Calculated properties

fluorite-type BaCl2, +0.5% strain applied along the [001] axis / LDA / ε_s 7 [experimental value: unstrained BaCl2 (Pnma): static permittivity = 11 (anhydrous)]
1T-HfS2, +2% isotropic strain within the (0001) plane / PBE+D3(BJ) / ε_s 31 [experimental value: unstrained HfS2 (CdI2 type, P-3m1): static permittivity = 20.5 (in the basal plane, 298 K, from oscillator fit to reflectance, infrared reflectance)]
rhombohedral InNaClI (R3m, no. 160), external pressure of 2 GPa / PBE / ε_s 13
HfGeO4 (Cmmm), +2% biaxial strain in the (001) plane, other dimensions held / LDA / ε_s 22
cubic ZnTlY3P4 (P-43m, no. 215) / r²SCAN / ε_s 11
trigonal ZnMg2O3 (P-3m1, no. 164) / PBEsol+D3(BJ) / ε_s 13
trigonal AlScYN3 (P3m1, no. 156) / PBE / ε_s 45
RbY2CuS4 (Cmcm) / PBEsol (remark: doubtful) / ε_s 14